| Compound | Symmetry | System | Method | Remark | Result |
|---|---|---|---|---|---|
| Mg2HgZnTe2Se2 | Pmm2 | - | DFT-LDA | doubtful | hole mass (harmonic mean over directions) 0.236 m_e |
| Mg3MnSe2Te2 | R3m | - | HSE | not the ground state; without LO-TO splitting | highest zone-center phonon 313 cm⁻¹ |
| Hf3Ti3Fe4Ni2 | I4/mmm | - | r²SCAN | - | volume 14.2 Å³ per atom |
| CaAuCd3 | I4mm | - | HSE | without LO-TO splitting | highest zone-center phonon 156 cm⁻¹ |
| In3GaTeSe2S | Pm | - | r²SCAN | - | static dielectric constant 17.1 |
| Cs3RbS2 | P-4m2 | at p = 1 GPa | PBE0-1/3 | - | calculated smallest direct gap 4.226 eV |
| Ca2CdSe3 | Immm | - | r²SCAN | - | formation energy -1.50 eV per atom |
| YLu3Sb2Se2 | Cm | - | SevenNet-0 (machine-learned potential) | - | volume 25.6 Å³ per atom |
| Hg2Ge2P3Sb | C2 | - | SCAN | doubtful: it includes the strain energy of another functional's geometry | formation energy 0.04 eV per atom |
| PtAl3 | P2_1/m | - | r²SCAN | - | electron-phonon coupling constant λ 0.549; electrons' mean free path at 300 K 7.624 nm |
| Sr3GaPO3 | P6_3/mmc | - | r2SCANh | - | calculated band gap 1.65 eV |
| Ba2Ga2AlSi | P-4m2 | - | HSE | - | density of states within about 0.4 eV of the Fermi level 0.285 states/eV per atom; highest zone-centre vibration of the computed cell 264.5 cm⁻¹; energy of mixing from BaGaAl and BaGaSi in the P4/nmm structure 12.59 meV/atom |